Simulation summary

a RuNiCuAl2(110) slab (space group I4mm) (slab thickness = 8.4 Å) was studied in AM05, where its N(E) within ~0.2 eV of EF equals 0.554 states/eV per atom.
Within DFT-PBEsol, substitutional Sn on the vanadium site (7-fold site) in V5S4 (space group I4/m) (substitution level 1/15) is found to have a substitution energy E_sub of 4.99 eV.
Within r²SCAN+D3(BJ), I substituting for Te (next to 1 Mo and 2 Ta) in TaMo3Se6Te2 (space group P1) (1 in 4) is found to have a N(E) within ~0.4 eV of EF of 0.215 states/eV per atom.
Within PET-OMat-S (machine-learned potential), La2Pd6Al (space group R-3m) is found to have an elastic stiffness coefficient c44 of 32.67 GPa, a polycrystalline Poisson's ratio ν (Hill average) of 0.339, a polycrystalline longitudinal sound velocity of 4.152 km/s, a vt (polycrystal) of 2.049 km/s and a Debye temperature from elastic wave velocities of 254.7 K.
A neutral native Ag interstitial in Ag4Al3 (space group R3m) (28-site supercell) was studied in r²SCAN-L (remark: doubtful), where its N(E) within ~0.4 eV of EF equals 0.253 states/eV per atom.
Cu2BiO3 (space group P21/c) was studied in DFT-PBEsol, where its calculated density equals 8.008 g cm⁻³, its nearest-neighbor distance averaged over all atoms equals 1.934 angstrom, its cell length a equals 5.905 angstrom, its b-axis length equals 5.740 angstrom, its unit-cell parameter c equals 11.02 angstrom and its lattice parameter β (conventional cell) equals 121.5 deg.
The (100) surface of HfFe4Ge2 (space group P42/mnm) (6.9 Å film) was studied in r²SCAN+rVV10 (remark: doubtful: it includes the strain energy of another functional's geometry), where its specific surface energy equals 2.06 J/m².
Within DFT-HSE06, Zr3MoW (space group Cmcm) is found to have a calculated Eg of 0.00 eV.
Within DFT-r2SCAN, a slab model of the (11-20) surface of RbBS2 (film thickness ~8 Å) is found to have a CBM depth below vacuum of 1.13 eV.
a Ga2Al2BAs5(11-20) slab (space group R3m) (slab thickness = 7.8 Å) was studied in DFT-HSE06, where its E_vac − E_VBM equals 5.55 eV.
A neutral Se vacancy in a sheet of Sn3S4Se2 (27-atom cell, from the pure elements) was studied in DFT-PBEsol, where its defect formation enthalpy ΔHf equals 1.42 eV.
Within DFT-HSE06, substitutional Y on the Au site in Nb3Au2 (space group I4/mmm) (substitution level 1/10) is found to have a N(E) within ~0.4 eV of EF of 0.513 states/eV per atom.